Simulation summary

compound & symmetry & system & theory & result & observed \\
\hline
InLaSi2 & P-3m1 & - & DFT (LDA) & electronic DOS in a window of about ±0.2 eV centered on the Fermi energy 0.312 states/eV per atom & - \\
BaP2Ti2 & I4/mmm & - & PBEsol+DMFT & largest paramagnetic-state d-shell local moment at long times 0.297 μB; maximum equal-time d-shell moment 1.639 μB; quasiparticle mass renormalization 1.254 & - \\
Fe3GeNi4 & P4/mmm & P = 8 GPa & DFT (PBEsol) & volume per atom 11 Å³/atom & - \\
AlCl6Sc & C2 & lattice fixed to that of YAlCl6 & HSE06+D3 & calculated Eg (direct) 5.130 eV & - \\
TaAu2Ga & Cmmm & - & DFT (r2SCAN) & a-axis length 4.197 Å; lattice constant b 4.194 Å; c lattice constant 7.758 Å; density ρ 15.68 g cm⁻³; average nearest-neighbour interatomic distance 2.850 Å; average distance d_avg from Ta to the 12 nearest atoms 2.903 Å & - \\
Cd2SSe3Sn2 & Pmm2 & lattice fixed to that of Pb2Sn2SSe3 & hybrid DFT (HSE06) & calculated E_gap 0.6 eV & - \\
HfTiNbZn & P4mm & - & DFT (r2SCAN) & bulk resistivity × MFP, basal plane 6.774 10⁻¹⁶ Ω m²; product of resistivity and electron mean free path along the c direction 19.99 10⁻¹⁶ Ω m² & - \\
niobium monocarbide & Cmcm & - & vdW-DF3-opt2 & enthalpy of formation -0.3 eV/atom & NbC (Fm-3m): formation enthalpy -138.9 kJ/mol, or -0.7198 eV/atom (298 K) \\
Ba6InGaO10 & I-42m & +1.5% biaxial strain in the (001) plane & DFT (r2SCAN) & frequency of the lowest Γ-point optical mode (negative values denote imaginary frequencies) -56.27 cm-1 & - \\
As2BaBeSr & Cm & - & HSEsol & volume per atom 28 Å³/atom & - \\
As4B3Sb & P-4m2 & - & GFN1-xTB (tight binding) & volume per atom 16 Å³/atom & - \\
GaSe & C2/m & - & PET-OMat-S+D3(BJ) (machine-learned potential) & max. Γ phonon freq. (computed cell) 299.6 cm-1 & - \\
AsSbSr4 & P4/mmm & - & DFT (PBEsol) & electrical resistivity at 300 K 27 μΩ·cm & - \\
PtNiCu6 & P4/mmm & - & EAM (force field) & Voigt–Reuss–Hill shear modulus 59.47 GPa; isotropic Young's modulus in the Voigt–Reuss–Hill (VRH) scheme 157.2 GPa; elastic constant C11 189.8 GPa; elastic constant C12 128.4 GPa; elastic constant C13 125.1 GPa; elastic constant C33 187.8 GPa & - \\
Co2SbSiY & I4mm & - & DFT (r2SCAN) & frequency of the lowest Γ-point optical mode (negative values denote imaginary frequencies) 132.0 cm-1 & - \\
A15 trivanadium silicide & - & uniaxially strained by +1.6% along [111] & DFT (PBEsol) & electronic DOS in a window of about ±0.2 eV centered on the Fermi energy 1.487 states/eV per atom; strain energy 1.208 meV/atom; stress along the uniaxial loading direction (positive for tension) 2.662 GPa & - \\